First-principles data

formula & space group & case & theory & computed band gap [eV] \\
\hline
In3Sb2As & I4/mmm & +1.6% uniaxial strain along [110], other dimensions held & HSE06 hybrid DFT & 0.00 \\
tetragonal intermetallic Ba$_{2}$Pd$_{4}$Zn$_{3}$Ga & No. 115 & - & mBEEF & 0.00 \\